r²SCAN+rVV10 gives MoOCl4 adsorbed on 0.50 ML O/Mo(110) in the (2×1) phase (3-fold hollow sites) (1.12 nm² of surface per supercell) (remark: a lower, reacted state exists; a structure isn't fully relaxed; includes a rearrangement of the surface) a nearest molecule-to-surface Mo-Mo distance of 2.77 angstrom, a closest approach of the molecule's O to any surface Mo atom of 2.07 angstrom, a closest approach of the molecule's Cl to any surface Mo atom of 2.47 angstrom, a maximum Mo-Cl bond strain in the molecule on adsorption of 17 % and a q_Bader of the adsorbed molecule of -1.44 e.